Computed values

With DFT-r2SCAN, we obtain for a (010)-oriented orthorhombic CuGeB₆ surface (Cmce) an E_surf of 1.88 J m-2. Calculations on a (001)-oriented tetragonal BeCu₂SiTe₄ surface (I4̄2m) with DFT-r2SCAN yield an E_surf of 0.47 J m-2. With r2SCAN+rVV10, we obtain for monoclinic Sn₃PtPb₂O₁₂ (P2/c) a mean atomic volume of 12.2 Å³ per atom. With r2SCAN+rVV10, we obtain for tetragonal Al₆Rb₇Si₆ (I4/mmm) a net spin moment of 0.00 μB per atom. Calculations on hexagonal Ag₁₅Ba₁₆KSb₁₅P (P6̄m2) with HSEsol yield a calculated band gap of 0.48 eV. With DFT-PBEsol, we obtain for a (106)-oriented orthorhombic TaTi₃YN₅ surface (Pmmn) an E_surf of 1.57 J m-2. With DFT-r2SCAN, we obtain for Mg2Pt4As (P4/mmm) a calculated band gap of 0.00 eV. Calculations on a (100)-oriented tetragonal Ni₅Sc₃B₂ surface (P4/mbm) with DFT-r2SCAN yield an E_surf of 1.88 J m-2.